DFT results

amorphous HfO2 with a surface fluorine density of 6.7 nm⁻², Si atom (bonded to H and 3 C) of intact adsorbed SiHMe3, adsorbed at an areal density of 0.84/nm² by PBEsol ΔSCF on r²SCAN+rVV10 geometries (remark: not checked against measurements; one small patch, and a learned potential made the glass; the surface is metastable, as it has a lower form) => core-level Si 2p3/2 binding-energy shift (relative to Si bonded to H and 3 C in gaseous SiHMe3) 0.30 eV
Ti2CN (space group I41/amd), Zr migration by the vacancy mechanism, an ordered alloy, on Ti's site, paired with a vacancy of Ti by r2SCAN meta-GGA (remark: this method missed its lab check; diffusion in real samples may be far faster) => activation energy of diffusion with equilibrium vacancies, referenced to bulk Ti 10.17 eV
H adatom on Rh(211) precovered with 5.6 Cl atoms per nm², supercell area of 1.07 nm² by rev-vdW-DF2 => net charge of the adsorbed species by Bader analysis -0.10 e, adsorption-induced work function change 0.02 eV, highest harmonic vibrational frequency of the adsorbate 1355 cm-1
initially clean SrO-ended tetragonal SrTiO3(001) slab in which 2.5 O nm⁻² have each been replaced by 2 Br, 1.21 nm² supercell by rev-vdW-DF2//r²SCAN+rVV10 (remark: a rebuilt layer, which a real surface needn't reach) => vacuum level offset between the modified and unmodified surfaces (modified minus unmodified), referenced to the bulk-like region of the slab 3.09 eV